Compound & Space group & System & Method & Remark & Result \\
\hline
Bi1 O6 Sr2 Ta1 & Pmm2 & - & mBJ & doubtful & orientationally averaged effective hole mass (harmonic average) 1.242 mₑ \\
Ge1 O4 Zr1 & Pmn2₁ & +3% biaxial strain in the (100) plane & DFT (PBE) & - & orientationally averaged effective hole mass (harmonic average) 2.067 mₑ; strain-induced change in total energy 18.34 meV/atom; mean in-plane stress (negative in compression) 8.282 GPa \\
Li2NbPO6 & R3 & - & r2SCAN meta-GGA & doubtful & orientationally averaged effective hole mass (harmonic average) 3.140 mₑ \\
Br1 Cl1 O2 Sb2 & - & two-dimensional crystal, +4.8% uniaxial strain in its plane, at right angles to a shortest lattice vector & DFT-LDA & - & orientationally averaged effective hole mass (harmonic average) 0.908 mₑ \\
M'-LuTaO4 & P2/c & +3% biaxial strain in the (001) plane, other dimensions held & DFT (PBEsol) & - & orientationally averaged effective hole mass (harmonic average) 3.019 mₑ; strain-induced change in total energy 17.38 meV/atom; mean in-plane stress (negative in compression) 7.552 GPa \\
TiSiC2 & P63mc & -3% uniaxial strain along [1-100] & GLLB-SC & - & orientationally averaged effective hole mass (harmonic average) 0.730 mₑ \\
Ge1 Si11 & Cm & +1.2% biaxial strain in the (001) plane & optB88-vdW & - & orientationally averaged effective hole mass (harmonic average) 0.201 mₑ \\
spinel Sn₂SiN₄ & - & - & r2SCAN meta-GGA & - & orientationally averaged effective hole mass (harmonic average) 0.617 mₑ; polycrystalline shear modulus in the Voigt-Reuss-Hill approximation 159.3 GPa; VRH Young's modulus 388.2 GPa; C11 401.5 GPa; C12 143.7 GPa \\